DFT results

| Crystal | Space group | Functional | Remark | BeO2–BeSe2 mixing energy (Pa-3 endmembers as reference) [meV atom⁻¹] |
|---|---|---|---|---|
| Be4SeO7 | R3 | MS2 | doubtful: it includes the strain energy of another functional's geometry | 107.2 |